Calculated properties

Task: estimate the result of a mean-field microkinetic model on r2SCAN+rVV10//rev-vdW-DF2 (worse than guessing on published processes) for thermal (plasma-free) ALD of Ir on Ir(111), Ir(CH2CHCH2)(CO)3 + H2 chemistry (doses: 10 Pa for 2 s then 100 Pa for 10 s, with 5 s purges) (remark: this model missed its lab check; the model has no sink for the precursor's carbon, so any that stays limits growth; self-limited growth; growth that counts as self-limited may still rise with the dose).
Answer: net Ir growth per cycle (300 °C) 9.0 atoms/nm²

Q: What does a mean-field microkinetic model on RPBE//rev-vdW-DF2 (worse than guessing on published processes) give for two-step thermal ALD of IrSi on the Si termination of IrSi(011) (axis convention b < a < c) with the CpIr(η2-C2H4)2 half-cycle followed by the SiH3CH3 half-cycle (doses: 10 Pa for 2 s then 100 Pa for 10 s, with 5 s purges) (remark: this model missed its lab check; growth from the precursor alone may be false; the model has no sink for the precursor's carbon, so any that stays limits growth; no growth of IrSi, with solid C favoured; that may be false, as this functional puts deposition too far uphill)?
A: The net Ir growth per cycle (200 °C) is 0.00 atoms/nm², the net Si growth per cycle (200 °C) is 0.00 atoms/nm², the net Ir growth per cycle (300 °C) is 0.00 atoms/nm² and the net Si growth per cycle (300 °C) is 0.00 atoms/nm².